(-111) facet of monoclinic HfO2 hydroxylated to 2.3 terminal and 2.3 bridging OH sites per nm², band of the Hf-O stretch of OH bonded to Hf (one mode per cell) at the reacting site before the step O-H* + MoOCl4 → O-MoOCl3* + HCl, 1.3 nm² supercell
functional: rev-vdW-DF2
remark: not checked against measurements; other bonds also changed, which the equation doesn't show; less sure, as it couples to atoms that were held
IR intensity per cell with the field normal to the surface: 25 km/mol

H2O2 adsorbed on Rh(111) precovered with 2.5 Me-amd per nm², 1.57 nm² cell, Me-amd: N,N'-dimethylacetamidinate
functional: rev-vdW-DF2
O–H bond length in the adsorbate: 1.00 angstrom
d(O–O) in the adsorbate: 1.47 angstrom

initially clean, siloxane-terminated α-quartz SiO2(0001) with 3.5 O/nm² replaced by F (2 F per O), reaction O(surface) + 2 HF(g) → 2 F(surface) + H2O(g), surface unit cell of 1.44 nm²
functional: HSE06//r2SCAN+rVV10
remark: not checked against measurements; a rebuilt layer, which a real surface needn't reach
average ΔE of reaction over the coverage range from 2.8 per nm² to the present coverage: -1.23 eV

alpha-gallium mononitride, nearest-neighbor V_Ga–Mn_Ga pair, charge +1, spin 2, about C1 symmetry, nucleus: Ga with 4 N at 1.92 to 1.95 Å, 5.57 Å from the atom with the most spin
functional: r2SCAN on HSE06 geometries
remark: a state with opposed spins is lower; the ground state is unsure; the isotropic part lacks core polarization; in a test radical the isotropic part was over 25% off the all-electron value
⁶⁹Ga isotropic hyperfine coupling: -25.0 MHz
axial hyperfine coupling constant b of ⁶⁹Ga (with A∥ = a + 2b): -0.11 MHz

transition state for the gas-phase protolysis reaction SiHCl3 + HBr → SiBrCl3 + H2, along the singlet reaction coordinate
functional: ωB97X-D3(BJ)
d(H–H) of the forming bond: 0.93 angstrom
Mayer bond order of the nascent H–H bond: 0.42

second transition state in the aqueous cleavage of the Si-O bond of Si(OSiH3)(CH3)2-OSiH3 (a cluster model of a low-k organosilicate) by water (helped by NH3), 3 further explicit waters, etchant at 1 mol/L, associative path; at this point: Si-O breaks
functional: ωB97M-V/SMD//B3LYP-D4
WBI of the Si–O bond to the leaving group: 0.23
IAO partial charge of the central Si: 1.65 e
leaving O atom charge (IAO): -1.04 e

HfZrO4 (Pc), Y on Zr's site next to interstitial H, an ordered alloy, in its lowest form at each charge
functional: HSE06
remark: not checked against measurements
relaxation volume for q = -2, E_F at the VBM: 9.0 Å³
defect relaxation volume in charge state -2 at E_F = E_CBM: 5.5 Å³
change in formation energy per unit tensile biaxial strain in the (001) plane for charge state -2 with the Fermi level at the valence band maximum: -77 meV/%
strain sensitivity of the charged-state formation energy at the VBM, q = -2, uniaxial tensile stress along [100], signed per unit tensile strain: 28 meV/%

hexagonal La2O3 (P-3m1), N on O's site next to N on O's site, charge +1, spin 1/2, on the O site with 6 La at a mean 2.73 Å and the O site with 4 La at a mean 2.39 Å, about Cs symmetry, nucleus: La with 6 O at 2.35 to 2.78 Å and 1 N at 2.65 Å, 2.65 Å from the atom with the most spin
functional: DD-PBE0 on HSE06 geometries
remark: this charge is never the stable one; the isotropic part lacks core polarization
¹³⁹La isotropic hyperfine coupling constant: 59.2 MHz
axial component T of the ¹³⁹La A-tensor (A∥ = a_iso + 2T): 13.5 MHz